compound & system & method & remark & Bi 4f core-level shift with respect to Bi_Ge in the +1 charge state [eV] \\
\hline
Ge & Bi$_\text{Ge}$-B$_\text{Ge}$, at the measured lattice, charge 0, atom: Bi with 1 B at 2.41 Å and 3 Ge at 2.70 Å, part of the defect & PBEsol ΔSCF on r2SCAN geometries & such values missed their lab check, which had only other elements; one k-point can split like atoms by about 0.3 eV; the frozen core may make Bi's shifts too large & -0.21 \\